Within HISS, monoclinic Co1 Sc1 Si2 Zr1 (C2/m, No. 12) is found to have a DOS within ~0.4 eV of EF of 0.308 states/eV per atom.
Within PBEsol, the (110) surface of rutile VO2 (P42/mnm) (6.4 Å film) is found to have a vacuum work function of 5.25 eV. In experiments on VO2 (P21/c), the work function is 4.81 eV.
Within PBEsol+DMFT, cubic Ir1 Mn1 Sn1 (F4̄3m, No. 216) is found to have a maximum dynamically screened moment of a d shell in the paramagnetic state of 3.779 μB and a max. instantaneous d moment of 3.909 μB.
Within MS-PBEl, monoclinic S7 Te1 W4 (Pm, No. 6) (remark: doubtful: it includes the strain energy of another functional's geometry) is found to have a formation energy referenced to the Pmn21 phases of WTe₂ and WS₂ of -12.28 meV atom⁻¹.
Within HSE06, a neutral missing Ir atom in cubic Ba1 Ir2 (P4₃32, No. 212) (supercell size: 24 atoms) (remark: doubtful: the cell's symmetry or starting geometry may have kept it from a lower structure) is found to have a DOS within ~0.4 eV of EF of 0.531 states/eV per atom.
The (11-20) surface of AgTlO2 (R-3m) (12.0 Å film) was studied in PBEsol, where its DOS within ~0.2 eV of EF equals 0.218 states/eV per atom.
trigonal Co1 Ir1(101̄1) (P3̄m1, No. 164) (film 8.8 angstroms in thickness) was studied in PBEsol, where its average nearest-neighbor distance equals 2.424 angstrom, its extent of the slab's atomic coordinates along the surface normal equals 7.913 angstrom and its minimum distance between any two atoms equals 2.269 angstrom.
Within PET-OMAD-S (machine-learned potential), Nb3IrPt2 (P4/mmm) is found to have a compression modulus of 230 GPa.
A neutral Cu-on-As antisite defect in tetragonal As1 Ca1 Cu1 (I4₁md, No. 109) (vs. pure elements, 30 atoms/cell) was studied in SOGGA (remark: doubtful: it includes the strain energy of another functional's geometry), where its formation energy equals 2.58 eV.
The (010) surface of BaCaFeN2 (C2/m) (4.9 Å film) was studied in r2SCAN (remark: not the ground state), where its electron affinity (EA) equals 2.57 eV.
Within r2SCAN+D3(BJ)-ATM, Zn substituting for Ge in CaGeO3 perovskite (Pnma) (1 in 8) is found to have a net spin magnetisation per cell of 2 μB and a maximum atom-resolved spin moment of 0.183 μB.
Within PBEsol, monoclinic Al1 In4 P4 Sb1(112̄0) (Cm, No. 8) (film 8.4 angstroms in thickness) is found to have an electron affinity (EA) of 4.01 eV.
orthorhombic Al4 Fe1 Y1(001) (Pmma, No. 51) (film 13.3 angstroms in thickness) was studied in PET-OMat-S (machine-learned potential), where its surface energy per unit area equals 1.14 J/m².
Within GAM, a (112̄0)-oriented film of Ge2 Mo1 W1 (approximately 10 Å thick, with As on the outermost Ge sites) is found to have a DOS within ~0.2 eV of EF of 0.657 states/eV per atom.
A neutral As self-interstitial in orthorhombic As1 Cr1 Se1 (Pca2₁, No. 29) (vs. pure elements, 24 atoms/cell) was studied in SevenNet-l3i5 (machine-learned potential), where its formation energy equals 1.41 eV.
Within LDA, hexagonal Al3 Ge2 Mg3 Zn1(101̄0) (P6̄2m, No. 189) (film 17.5 angstroms in thickness) is found to have a DOS within ~0.2 eV of EF of 0.296 states/eV per atom.